Calculated properties

r2SCAN meta-GGA predicts that the (100) surface of TiPt8 in I4/mmm (8.3 Å film) has a surface energy γ of 2.3 J m⁻².

DFT (PBEsol) predicts that the (112̄0) facet of Ag3 Co1 Cu2 in P3m1, #156 (t_film = 4.1 Å) has a surface energy γ of 1.4 J m⁻².

DFT-LDA predicts that the (110) facet of Al2 Ge1 Se1 in I4̄2d, #122 (t_film = 4.1 Å) (remark: doubtful: it includes the strain energy of another functional's geometry) has a surface energy γ of 0.6 J m⁻².

HSE06 hybrid DFT gives the (100) facet of Ac2 Cs1 F7 in Cmmm, #65 (t_film = 15.5 Å) a surface energy γ of 0.3 J m⁻².

r2SCAN meta-GGA gives the (112̄0) facet of Al2 Cu1 Ni2 in R3m, #160 (t_film = 9.3 Å) a surface energy γ of 1.7 J m⁻².

r2SCAN+D3(BJ)+SOC gives the (112̄0) facet of Pd3 Pt1 in P6̄m2, #187 (t_film = 4.1 Å) (remark: doubtful: it includes the strain energy of another functional's geometry) a surface energy γ of 2.3 J m⁻².

r2SCAN meta-GGA gives the (110) facet of trinickel boride in I4̄, #82 (t_film = 11.8 Å) a surface energy γ of 2.2 J m⁻².

HSE06 hybrid DFT predicts that the (001) facet of In1 Ni1 O3 in Pnma, #62 (t_film = 10.2 Å) (remark: doubtful: it includes the strain energy of another functional's geometry) has a surface energy γ of 1.2 J m⁻².

AM05 gives the (112̄0) facet of Cd1 Mg1 S1 Te1 in R3m, #160 (t_film = 6.5 Å) (remark: doubtful: it includes the strain energy of another functional's geometry) a surface energy γ of 0.4 J m⁻².

MACE-MPA-0 (machine-learned potential) predicts that the (110) facet of As2 Pd8 Pt1 in C2/m, #12 (t_film = 7.7 Å) has a surface energy γ of 1.2 J m⁻².

DFT (PBEsol) predicts that the (010) facet of Co2 Ga5 La1 in Immm, #71 (t_film = 10.2 Å) has a surface energy γ of 1.5 J m⁻².

BLYP gives the (010) surface of BaSrZnP2 in Cmc21 (8.3 Å film) (remark: doubtful: it includes the strain energy of another functional's geometry) a surface energy γ of 0.6 J m⁻².

r2SCAN meta-GGA gives the (010) facet of Cd1 Pb2 S2 Se1 in P1, #1 (t_film = 4.2 Å) a surface energy γ of 0.2 J m⁻².

r2SCAN meta-GGA predicts that the (112̄0) facet of As2 Ti1 Zr1 in P6₃mc, #186 (t_film = 7.4 Å) has a surface energy γ of 1.5 J m⁻².

SevenNet-0 (machine-learned potential) gives the (001) facet of Ba2 Co1 N2 in I4/mmm, #139 (t_film = 12.7 Å) a surface energy γ of 0.2 J m⁻².

r2SCAN meta-GGA gives the (100) surface of CrIr in Pmma (10.4 Å film) a surface energy γ of 2.7 J m⁻².

DFT (PBEsol) predicts that the (100) facet of Ni7 Pt3 in C2/m, #12 (t_film = 12.8 Å) has a surface energy γ of 2.5 J m⁻².

HSE06 hybrid DFT gives the (112̄0) facet of As2 Hg1 in P3̄m1, #164 (t_film = 11.1 Å) (remark: doubtful: it includes the strain energy of another functional's geometry) a surface energy γ of 0.1 J m⁻².

HSE06 hybrid DFT predicts that the (10-10) surface of GdPdAl in P-62m (12.4 Å film) (remark: doubtful: it includes the strain energy of another functional's geometry) has a surface energy γ of 1.3 J m⁻².

r2SCAN meta-GGA predicts that the (010) facet of Rh1 Ru5 in Cm, #8 (t_film = 5.4 Å) has a surface energy γ of 3.4 J m⁻².

r2SCAN meta-GGA gives the (100) surface of PdAu2In in I-4m2 (10.3 Å film) a surface energy γ of 1.1 J m⁻².

PET-OMat-S (machine-learned potential) gives the (100) facet of Ga2 Ni1 Rh1 Sr1 in I4̄m2, #119 (t_film = 8.2 Å) a surface energy γ of 1.0 J m⁻².

DFT (PBEsol) gives the (010) facet of Au3 In4 Sb2 in Immm, #71 (t_film = 9.4 Å) a surface energy γ of 0.5 J m⁻².

DFT (PBEsol) gives the (101̄0) facet of Ba1 Sr1 in P3̄m1, #164 (t_film = 7.4 Å) a surface energy γ of 0.4 J m⁻².